Calculated properties

| Compound | Symmetry | Case | Method | Remark | ²⁹Si a_iso [MHz] | Anisotropic ²⁹Si hyperfine constant b (A∥ = a + 2b) [MHz] |
|---|---|---|---|---|---|---|
| elemental silicon | - | complex of a substitutional Ge atom and N in an interstitial position, charge 0, spin 1/2, about Cs symmetry, nucleus: Si with 1 N at 1.76 Å, 2 Si at 2.33 Å and 1 Ge at 2.49 Å, 3.0 Å from the atom with the most spin | r2SCAN on HSE06 geometries | the isotropic part lacks core polarization | -57.5 | -1.41 |
| 3C-SiC | F-43m | vacancy of Si, 3C polytype, charge -1, spin 3/2, about Td symmetry, nucleus: Si with 4 C at 1.88 to 1.89 Å, 4.73 Å from the atom with the most spin, mean of 12 alike | DFT-HSE06 | the isotropic part lacks core polarization | 0.61 | -0.06 |